{"formula": "Sn2Se", "sg": "P63/mmc", "xc": "optB88-vdW", "remark": "without LO-TO splitting", "top zone-centre optical mode [1/cm]": 128}
{"formula": "Co2ZnSn", "sg": "Fm-3m", "case": "+0.8% biaxial strain in the (110) plane", "xc": "r2SCAN meta-GGA", "cell volume per atom [A^3/atom]": 13}
{"formula": "CuAl2Mo", "sg": "Pmmm, #47", "xc": "PET-OMat-S (machine-learned potential)", "remark": "without LO-TO splitting", "top zone-centre optical mode [1/cm]": 307}
{"formula": "GeAs2", "sg": "Pa-3, #205", "case": "lattice parameters set to SiAs2 values", "xc": "r2SCAN meta-GGA", "mean nearest-neighbor separation [Å]": 2.415, "avg. NN distance at the Ge site (6 neighbors) [Å]": 2.538}
{"formula": "InPd", "sg": "P6/mmm, #191", "xc": "r2SCAN meta-GGA", "density ρ [g/cm^3]": 9.043, "mean nearest-neighbor separation [Å]": 2.769, "unit cell dimension a [Å]": 5.607, "length of lattice vector c [Å]": 4.476, "shortest Pd nearest-neighbor distance [Å]": 2.762}
{"formula": "CuZn2Al6", "sg": "P-62m", "xc": "r²SCAN+rVV10", "DOS within ~0.2 eV of EF [states/eV per atom]": 0.255}
{"formula": "AuCo3Ca2", "sg": "R-3m, #166", "xc": "WC", "cell volume per atom [A^3/atom]": 16}
{"formula": "ZnTe", "sg": "F-43m", "case": "+0.8% uniaxial strain along [111]", "xc": "r2SCAN meta-GGA", "unit cell dimension a [Å]": 6.123, "density ρ [g/cm^3]": 5.584, "mean nearest-neighbor separation [Å]": 2.649, "shortest Te nearest-neighbour distance [Å]": 2.649, "largest Te–ligand distance in the first coordination shell [Å]": 2.658, "mean strain normal to the load axis [%]": -0.175, "experiment": "unstrained ZnTe (zincblende, F-43m): a = 6.101 Å (298 K), density = 5.72 g/cm³ (300 K)"}